crystal	case	theory	remark	result
amorphous MoO3 with 4.1 OH per nm² (a model of molybdenum's native oxide), carrying the product of Mo(cht)(CO)3 → Mo(cht)(CO)2* + CO	reaction Mo(cht)(CO)2* + H2 → Mo(cht)(CO)(H2)* + CO, 1.46 nm² cell	optB88-vdW//r2SCAN+rVV10	not checked against measurements; from a constrained structure, not a true saddle; one patch of a glass that a learned potential made; the precursor's own reaction is doubtful	transition-state energy relative to the separated reactants 0.57 eV
OH-terminated amorphous HfO2 (6.7 OH nm⁻²)	reaction O-H* + HfCpCl3 → O-Hf(C5H5)Cl2* + HCl (HfCpCl3 = trichloro(cyclopentadienyl)hafnium) at a full inhibitor layer of butanethiol (bound by BuSH + OH* → C4H9S* + H2O; 3.3 per nm²), less one molecule per cell,, 1.19 nm² cell, gas at 10 Pa	transition-state theory on ωB97M-V//r2SCAN+rVV10	not checked against measurements; one patch of a glass that a learned potential made; with estimated vibrations	Arrhenius activation energy of the surface reaction starting from the adsorbed state at 250 °C 1.03 eV; log10 of the rate constant from the adsorbed state in s⁻¹ at 250 °C 3.2; log10(k_−1/s⁻¹) for the reverse step at 250 °C 10.0; Ea for desorption of the gaseous product (Arrhenius, 250 °C) 0.26 eV; log10 of the desorption rate constant of the gaseous product in s⁻¹ at 250 °C 12.6; log10 of the reactive sticking probability at 250 °C 0.0
distorted bare cubic TaN(100) surface	reaction Hf(NEtMe)4 → C12H31HfN4* + H* (by C-H scission, on the surface's metal atoms; Hf(NEtMe)4 = tetrakis(ethylmethylamido)hafnium), 1.54 nm² cell	r2SCAN+rVV10	not checked against measurements; a structure isn't fully relaxed; the ideal slab's distortion is peculiar to this cell	reaction energy to the adsorbed products relative to the separated reactants (annealed surface) -4.72 eV
hydroxylated monoclinic ZrO2(-111), with 4.5 bridging OH per nm², carrying the product of Ru(chd)(CO)3 → Ru(chd)(CO)2* + CO	reaction Ru(chd)(CO)2* + H2 → RuH(CO)2(chd·H)*, 1.33 nm² cell, gas at 10 Pa	transition-state theory on ωB97M-V//r2SCAN+rVV10	not checked against measurements; other bonds change too; the adsorbed and transition states count from slightly different forms of the surface; the reference surface relaxed to a lower form; the saddle may be that of another motion; with estimated vibrations	log10 of the rate constant from the adsorbed state in s⁻¹ at 250 °C 4.7
methyl-functionalized amorphous SiO2 (model of SiOCH) with 2.8 Si-CH3/nm² and 1.4 OH/nm²	reaction O-H* + Ir(MeCp)(chd) → O-Ir(chd)* + MeCpH (Ir(MeCp)(chd) = (1,3-cyclohexadiene)(methylcyclopentadienyl)iridium), 1.45 nm² cell	optB88-vdW//r2SCAN+rVV10	r2SCAN+rVV10 missed its lab check on barriers; one patch of a glass that a learned potential made; the slab may have a lower form	barrier height measured from the adsorbed state 1.39 eV; transition-state energy relative to the separated reactants 0.42 eV
OH-terminated amorphous Al2O3 (7.2 OH nm⁻²)	reaction MoF6 → MoF5* + F* at a full inhibitor layer of butylphosphonic acid (bound by BuPO3H2 + OH* → PC4H10O3* + H2O; 5.4 per nm²), 1.11 nm² cell, gas at 10 Pa	transition-state theory on rev-vdW-DF2//r2SCAN+rVV10	not checked against measurements; from a constrained structure, not a true saddle; one patch of a glass that a learned potential made; the reference layer relaxed to a lower form; the slab has a lower form; with estimated vibrations	log10 of the rate constant from the adsorbed state in s⁻¹ at 400 °C -34.2
Ru(0001) surface covered by disordered RuO2 with 3.8 OH/nm² (Ru native-oxide model)	reaction Ru(tmm)(CO)3 → Ru(tmm)(CO)2* + CO (Ru(tmm)(CO)3 = tricarbonyl(trimethylenemethane)ruthenium) at a full inhibitor layer of butylphosphonic acid (bound by BuPO3H2 + OH* → PC4H10O3* + H2O; 3.8 per nm²), 1.57 nm² cell, gas at 10 Pa	transition-state theory on optB88-vdW//r2SCAN+rVV10	not checked against measurements; from a constrained structure, not a true saddle; its electronic state is in doubt; one patch of a glass that a learned potential made; the final products' energy is unknown; with estimated vibrations	log10 of the net turnover frequency in s⁻¹ at 150 °C, neglecting competing reactions -41.8; log10 of the net turnover frequency in s⁻¹ at 250 °C, neglecting competing reactions -34.0; log10 of the net turnover frequency in s⁻¹ at 350 °C, neglecting competing reactions -28.7
clean (100) surface of TiN	reaction C3H7Cl2Si* + H2 → C3H8Cl2Si + H* at a full inhibitor layer of trichloro(propyl)silane (bound by Si(nPr)Cl3 → SiC3H7Cl2* + Cl*; 1.7 per nm²), 1.78 nm² cell	RPBE//r2SCAN+rVV10	r2SCAN+rVV10 missed its lab check on layers' densities and losses	barrier height measured from the adsorbed state 1.29 eV; transition-state energy relative to the separated reactants 1.31 eV; reaction energy before product desorption, relative to the separated reactants 0.78 eV; E(separated products) − E(separated reactants) 0.57 eV; by-product desorption energy -0.21 eV
AlN(0001), with NH2 on three in four of the top Al atoms and NH3 on the rest, carrying the product of Mo(C6H6)2 → Mo(C6H6)* + C6H6	H2 adsorbed, 1.00 nm² cell	transition-state theory on HSE06-D3(BJ)//r2SCAN+rVV10	not checked against measurements; its electronic state is in doubt; the polar slab has an unscreened field; the precursor's own reaction is doubtful	log10 of the rate coefficient for molecular desorption in s⁻¹ at 150 °C 11.5; log10 of the rate coefficient for molecular desorption in s⁻¹ at 250 °C 11.5; log10 of the rate coefficient for molecular desorption in s⁻¹ at 350 °C 11.4; log10 of the rate coefficient for molecular desorption in s⁻¹ at 450 °C 11.4
bare W-terminated (0001) surface of WC	reaction [C4H12NSi]* + Hf(NMe2)4 → NMe2* + [C4H12NSi]Hf(NMe2)3* (Hf(NMe2)4 = tetrakis(dimethylamido)hafnium) at a full inhibitor layer of (dimethylamino)trimethylsilane (bound by SiMe3(NMe2) → SiC4H12N* + CH3*; 1.1 per nm²), 0.88 nm² cell, gas at 10 Pa	transition-state theory on rev-vdW-DF2//r2SCAN+rVV10	not checked against measurements; from a constrained structure, not a true saddle; the final products' energy is unknown; with estimated vibrations	log10 of the net turnover frequency in s⁻¹ at 150 °C, neglecting competing reactions -36.6; log10 of the net turnover frequency in s⁻¹ at 250 °C, neglecting competing reactions -31.0; log10 of the net turnover frequency in s⁻¹ at 350 °C, neglecting competing reactions -27.1
O-Ru(dmpd)*-decorated amorphous Ta2O5 (4.7 OH per nm²), made by O-H* + Ru(dmpd)2 → O-Ru(dmpd)* + Hdmpd	H2 adsorbed, 1.27 nm² cell	rev-vdW-DF2//r2SCAN+rVV10	not checked against measurements; one patch of a glass that a learned potential made; the precursor's own reaction is doubtful; the reference surface relaxed to a lower form; the slab has a lower form	molecular ΔE_ads (negative for binding) -0.35 eV
bare W(110) slab	reaction HfCl4 → HfCl3* + Cl* at a full inhibitor layer of CF3C2H4SH (bound by CF3C2H4SH → C3H4SF3* + ½ H2; 6.1 per nm²), 1.48 nm² cell	optB88-vdW//r2SCAN+rVV10	not checked against measurements; a product has no bond to the surface, and might desorb; includes a rearrangement of the surface; the inhibitors move aside, over an unknown barrier	reaction energy before product desorption, relative to the separated reactants 0.23 eV
Si(100)-(2×1):NH2,H (one pair per dimer, NH2 confined to one side of the dimer row)	reaction [C4H9S]* + MoO2Cl2 → Cl* + [C4H9S]MoO2Cl at a full inhibitor layer of butanethiol (bound by BuSH + NH2* → C4H9S* + NH3; 3.4 per nm²), less one molecule per cell,, 1.18 nm² cell, gas at 10 Pa	transition-state theory on rev-vdW-DF2//r2SCAN+rVV10	not checked against measurements; with estimated vibrations	log10 of the net turnover frequency in s⁻¹ at 250 °C, neglecting competing reactions -3.6; log10 of the net turnover frequency in s⁻¹ at 400 °C, neglecting competing reactions -3.2; log10 of the net turnover frequency in s⁻¹ at 550 °C, neglecting competing reactions -2.9
bare Cu(111) slab	H2 adsorbed on a full inhibitor layer of butanoic acid (bound by nPrCOOH → C4H7O2* + ½ H2; 6.1 per nm²), 1.48 nm² cell	r2SCAN+rVV10	this method missed its lab check on layers' densities and losses	molecular ΔE_ads (negative for binding) -0.11 eV
bare Ru(0001) slab	reaction Ru(tmm)(CO)3 → Ru(tmm)(CO)2* + CO* (Ru(tmm)(CO)3 = tricarbonyl(trimethylenemethane)ruthenium) at a full inhibitor layer of FC6H4NH2 (bound by FC6H4NH2 → C6H5NF* + ½ H2; 2.5 per nm²), 1.57 nm² cell, gas at 10 Pa	transition-state theory on r2SCAN+rVV10	not checked against measurements; from a constrained structure, not a true saddle; the inhibitors move aside, over an unknown barrier; the top may be a constrained point on the way into the layer; with estimated vibrations	log10 of the net turnover frequency in s⁻¹ at 150 °C, neglecting competing reactions -17.1; log10 of the net turnover frequency in s⁻¹ at 250 °C, neglecting competing reactions -14.2; log10 of the net turnover frequency in s⁻¹ at 350 °C, neglecting competing reactions -12.1
hydroxylated rutile SnO2(110) carrying 4.7 terminal OH per nm² and 4.7 bridging OH per nm²	reaction O-H* + Ru(tmm)(CO)3 → O-Ru(CO)3(tmm·H)* (Ru(tmm)(CO)3 = tricarbonyl(trimethylenemethane)ruthenium) at a full inhibitor layer of (dimethylamino)trimethylsilane (bound by SiMe3(NMe2) + H* → SiC3H9* + C2H7N; 2.3 per nm²), 1.29 nm² cell, gas at 10 Pa	transition-state theory on HSE06-D3(BJ)//r2SCAN+rVV10	not checked against measurements; from a constrained structure, not a true saddle; other bonds change too; sensitive to the slab's thickness; the final products' energy is unknown; with estimated vibrations	log10 of the net turnover frequency in s⁻¹ at 150 °C, neglecting competing reactions -38.0; log10 of the net turnover frequency in s⁻¹ at 250 °C, neglecting competing reactions -30.9; log10 of the net turnover frequency in s⁻¹ at 350 °C, neglecting competing reactions -26.0
hydroxylated wurtzite ZnO(0001) (5.6 bridging OH/nm²)	reaction MoCl5 → MoCl3* + Cl* + Cl* (in which further bonds part too), 1.08 nm² cell, gas at 10 Pa	transition-state theory on HSE06-D3(BJ)//r2SCAN+rVV10	r2SCAN+rVV10 missed its lab check on sticking probabilities; a lower path may exist; includes a rearrangement of the surface; other bonds change too; the polar slab has an unscreened field	log10 of the net turnover frequency in s⁻¹ at 150 °C, neglecting competing reactions 4.2; log10 of the net turnover frequency in s⁻¹ at 250 °C, neglecting competing reactions 4.1; log10 of the net turnover frequency in s⁻¹ at 350 °C, neglecting competing reactions 4.1; log10 of the net turnover frequency in s⁻¹ at 450 °C, neglecting competing reactions 4.1
bare Pt(111)	reaction Ru(EtCp)(dmpd) → C14H19Ru* + H* (by C-H scission; Ru(EtCp)(dmpd) = (2,4-dimethylpentadienyl)(ethylcyclopentadienyl)ruthenium), 1.07 nm² cell	optB88-vdW//r2SCAN+rVV10	r2SCAN+rVV10 missed its lab check on barriers; a higher saddle may lie on the way; crowded by its periodic images; its electronic state is in doubt	transition-state energy relative to the separated reactants -1.68 eV
amorphous Si3N4 with 4.3 NH2 and 4.3 NH per 100 Å² of surface	reaction [C8H17O3P]H* + Ru(EtCp)2 → [C8H17O3P]Ru(EtCp)* + EtCpH (Ru(EtCp)2 = bis(ethylcyclopentadienyl)ruthenium) at a full inhibitor layer of octylphosphonic acid (bound by OctPO3H2 + NH2* → PC8H18O3* + NH3; 4.3 per nm²), less one molecule per cell,, 1.16 nm² cell, gas at 10 Pa	transition-state theory on rev-vdW-DF2//r2SCAN+rVV10	not checked against measurements; from a constrained structure, not a true saddle; its edge-sharing tetrahedra may be unusually reactive; one patch of a glass that a learned potential made; the reference layer relaxed to a lower form; the slab has a lower form; with estimated vibrations	Arrhenius activation energy of the surface reaction starting from the adsorbed state at 250 °C 1.80 eV; log10 of the rate constant from the adsorbed state in s⁻¹ at 250 °C -4.4; log10(k_−1/s⁻¹) for the reverse step at 250 °C 11.2; lg(rf / s⁻¹) per site, reverse reaction excluded, T = 250 °C -14.3
Si0.5Ge0.5(100) with OH on each dimer's Si and H on its Ge, on alternate sides of the row	full inhibitor layer of (dimethylamino)trimethylsilane (bound by SiMe3(NMe2) + H* → SiC3H9* + C2H7N), 1.22 nm² cell, 3.3 molecules per nm²	r2SCAN+rVV10	-	mean Si-O bond length to the surface 1.66 Å; average Bader partial charge of the largest surface-bound fragment of a molecule 0.84 e; dipole moment change per cell with respect to the uninhibited surface (positive end outward = positive) 0.24 e Å
bare Co(0001)	reaction [C4H9O3P]H* + MoO2Cl2 → [C4H9O3P]MoOCl2(OH)* at a full inhibitor layer of butylphosphonic acid (bound by BuPO3H2 → PC4H10O3* + ½ H2; 5.4 per nm²), 1.47 nm² cell	r2SCAN+rVV10	not checked against measurements	reaction energy before product desorption, relative to the separated reactants 1.32 eV
bare Mo(110) slab	reaction MoF6 → MoF4* + F* + F* at a full inhibitor layer of butanal (bound by butanal → C4H7O* + ½ H2; 5.9 per nm²), 1.54 nm² cell, gas at 10 Pa	transition-state theory on r2SCAN+rVV10	not checked against measurements; each molecule is taken to wait as the bound ion; from a constrained structure, not a true saddle; the adsorbed precursor is ionized, so this holds only at about one per cell; the inhibitors move aside, over an unknown barrier; the top may be a constrained point on the way into the layer; with estimated vibrations	log10 of the net turnover frequency in s⁻¹ at 250 °C, neglecting competing reactions -4.1; log10 of the net turnover frequency in s⁻¹ at 400 °C, neglecting competing reactions -0.7; log10 of the net turnover frequency in s⁻¹ at 550 °C, neglecting competing reactions 0.1
OH-terminated amorphous InGaZnO4 (6.9 OH nm⁻²)	reaction O-H* + MoF6 → O-MoF5* + HF (with that O pulled off the surface in the product's settled form), 1.16 nm² cell	rev-vdW-DF2//r2SCAN+rVV10	not checked against measurements; one patch of a glass that a learned potential made; the slab has a lower form	net reaction energy with reactants and products at infinite separation and the surface annealed -0.71 eV
amorphous WO3 with 4.1 OH per nm² (a model of tungsten's native oxide), carrying the product of O-H* + MoOF4 → O-MoOF3* + HF	H2 adsorbed, 1.46 nm² cell	transition-state theory on ωB97M-V//r2SCAN+rVV10	not checked against measurements; one patch of a glass that a learned potential made; the precursor's own reaction is doubtful	log10 of the rate coefficient for molecular desorption in s⁻¹ at 350 °C 13.0; log10 of the rate coefficient for molecular desorption in s⁻¹ at 450 °C 12.9